derived from HSE06, and from the Bethe-Salpeter equation (on r²SCAN's bands, from G0W0's gap), with any spin-orbit correction gives KIn₄P₄F₂₄I in I4 (gap: G0W0) a photon energy of the first bright exciton, with its try's spin-orbit shift of 5.03 eV.
derived from HSE06, and from the Bethe-Salpeter equation (on r²SCAN's bands, from G0W0's gap), with any spin-orbit correction gives TlNa₃F₆ in P31c (gap: G0W0) a photon energy of the first bright exciton, with its try's spin-orbit shift of 5.58 eV.
derived from HSE06, and from the Bethe-Salpeter equation (on r²SCAN's bands, from G0W0's gap), with any spin-orbit correction predicts that TiTe₂O₆ in P2₁/c (gap: G0W0) has a photon energy of the first bright exciton, with its try's spin-orbit shift of 4.19 eV.
derived from HSE06, and from the Bethe-Salpeter equation (on r²SCAN's bands, from G0W0's gap), with any spin-orbit correction predicts that NaTeO₃ in R3 (gap: G0W0) has a photon energy of the first bright exciton, with its try's spin-orbit shift of 2.42 eV.
derived from HSE06, and from the Bethe-Salpeter equation (on r²SCAN's bands, from G0W0's gap), with any spin-orbit correction gives SrO₂ (strontium dioxide) in P3₁21 (gap: G0W0) a photon energy of the first bright exciton, with its try's spin-orbit shift of 4.08 eV.
derived from HSE06, and from the Bethe-Salpeter equation (on r²SCAN's bands, from G0W0's gap), with any spin-orbit correction gives SiO(SeO3) in P21 a photon energy of the first bright exciton, with its try's spin-orbit shift of 5.24 eV.
derived from the Bethe-Salpeter equation (on r²SCAN's bands, from G0W0's gap), with any spin-orbit correction gives Ba4YBi2NbO12 in P2/m (gap: G0W0) a photon energy of the first bright exciton, with its try's spin-orbit shift of 2.36 eV.
derived from HSE06, and from the Bethe-Salpeter equation (on r²SCAN's bands, from G0W0's gap), with any spin-orbit correction gives SnTi₂HfO₇ in Cm (gap: G0W0) a photon energy of the first bright exciton, with its try's spin-orbit shift of 3.17 eV.